Computed values

With GGA-PBEsol, we obtain for ZnTaHf in Ima2 a mean atomic volume of 17.4 Å³/atom.
With BLYP, we obtain for InGaBAlAs<sub>4</sub> in Pm a mean atomic volume of 23.9 Å³/atom.
With LDA, we obtain for PtPdH<sub>6</sub> in R-3 (+1.6% equibiaxial strain in (10-10), other strain components zero) an electronic DOS in a window of about ±0.2 eV centered on the Fermi energy of 0.131 states/eV per atom, a strain energy of 1.430 meV per atom and an avg. in-plane stress (+ = tension) of 1.777 GPa.
Calculations on NiPtRu<sub>2</sub> in Pmm2 with r²SCAN yield a lattice parameter a of 2.685 angstrom, a lattice parameter b of 3.704 angstrom, a unit-cell parameter c of 5.336 angstrom, a mass density of 14.27 g/cm³ and a mean distance to the closest neighbouring atom of 2.575 angstrom.
Calculations on Ti<sub>2</sub>CSi in Pmc2<sub>1</sub> with GGA-PBEsol yield an electronic DOS in a window of about ±0.2 eV centered on the Fermi energy of 0.265 states/eV per atom, an isotropic shear modulus μ (Hill approximation) of 136.6 GPa, a polycrystalline Young's modulus (Hill) of 334.7 GPa, a Voigt-Reuss-Hill Poisson ratio ν<sub>VRH</sub> of 0.225, a polycrystalline longitudinal sound velocity of 8.904 km s⁻¹ and a transverse acoustic velocity v<sub>T</sub> in polycrystalline form of 5.302 km s⁻¹.
Calculations on GaAs in I4mm with GAM yield an electronic DOS in a window of about ±0.2 eV centered on the Fermi energy of 0.446 states/eV per atom, a mean magnitude of the group velocity on the Fermi surface of 7.757 10⁵ m/s, an isotropically averaged Drude plasma energy of 6.093 eV, a bare in-plane plasma frequency ω<sub>p</sub>,ab of 7.325 eV, a free-carrier plasma energy in the c direction of 2.016 eV and a ρ × λ (directional average) of 12.19 10⁻¹⁶ Ω m².
Calculations on Ga<sub>2</sub>InB<sub>2</sub>Sb<sub>5</sub> in R3m with optB88-vdW (remark: doubtful: it includes the strain energy of another functional's geometry) yield a heat of formation of 0.28 eV per atom.
With r²SCAN, we obtain for ScLi<sub>2</sub>RbAs<sub>2</sub> in P-3m1 a mean atomic volume of 22.5 Å³/atom.
Calculations on Zn<sub>2</sub>Cd<sub>2</sub>STe<sub>3</sub> in Pm with PET-OMat-S (machine-learned potential) (remark: without LO-TO splitting) yield a highest-frequency Γ mode without LO–TO splitting of 232 cm-1.
Calculations on Au<sub>7</sub>Ni in Fm-3m with OFR2 yield a heat of formation of 0.06 eV per atom.
Calculations on TaAg<sub>3</sub>S<sub>2</sub>Te<sub>2</sub> in C2 with r²SCAN yield a lowest Γ-point phonon frequency excluding acoustic modes (imaginary reported as negative) of 24.26 cm-1.
With GGA-PBEsol, we obtain for InGa3SbAs3 in Pm a heat of formation of -0.21 eV per atom.
Calculations on Al4As2PSb in I-4 with SCAN (remark: doubtful: it includes the strain energy of another functional's geometry) yield a heat of formation of -0.52 eV per atom.
With LDA, we obtain for Mg<sub>4</sub>Sb<sub>2</sub>O in I4/mmm a bulk modulus K of 71 GPa.
With r²SCAN, we obtain for In<sub>3</sub>Ta<sub>2</sub>HfTi<sub>6</sub> in Cmmm a mean atomic volume of 18.6 Å³/atom.
With mBEEF, we obtain for ZnMgTlBO<sub>3</sub>Br<sub>2</sub> in R3 a mean atomic volume of 23.6 Å³/atom.
With r2SCAN+SOC, we obtain for CsPbTlCl6 in P312 a heat of formation of -1.34 eV per atom.
With AM05, we obtain for ScNaSe<sub>2</sub> in R-3m a mean atomic volume of 22.9 Å³/atom.
With SevenNet-0 (machine-learned potential), we obtain for ordered Na<sub>0.5</sub>Li<sub>0.5</sub>O in P6<sub>3</sub>/mmc a heat of formation of -1.27 eV per atom.
Calculations on 1T-SiTe<sub>2</sub> with r²SCAN yield a 300 K lattice-scattering resistivity in the basal plane of 70.22 μΩ-cm, a phonon-induced electrical resistivity in the c direction at 300 K of 1084 μΩ-cm, an electron-phonon coupling constant λ of 0.985 and a mean free path l<sub>e</sub> of conduction electrons at 300 K of 2.541 nm.
With LDA, we obtain for Pd<sub>8</sub>CuCo in Cmmm an electronic DOS in a window of about ±0.2 eV centered on the Fermi energy of 1.693 states/eV per atom, a spin polarisation of the electronic states near the Fermi level of -35.40 % and a largest on-site spin moment of 2.031 μB.
With GGA-PBEsol, we obtain for ordered Sc<sub>0.2</sub>In<sub>0.8</sub>N in I-4m2 a single-crystal elastic constant C33 of 168.7 GPa, a single-crystal elastic constant C44 of 72.11 GPa, a Voigt-Reuss-Hill Poisson ratio ν<sub>VRH</sub> of 0.341, a polycrystalline longitudinal sound velocity of 5.695 km s⁻¹, a transverse acoustic velocity v<sub>T</sub> in polycrystalline form of 2.800 km s⁻¹ and a Debye temperature from elastic wave velocities of 377.7 K.
Calculations on SnNi<sub>2</sub>Er<sub>2</sub> in Immm with GGA-PBEsol (remark: not the ground state) yield a mean atomic volume of 19.1 Å³/atom.
Calculations on CuAg<sub>5</sub> in P4/mmm with PET-OMat-S (machine-learned potential) yield a lowest Γ-point phonon frequency excluding acoustic modes (imaginary reported as negative) of 54.33 cm-1.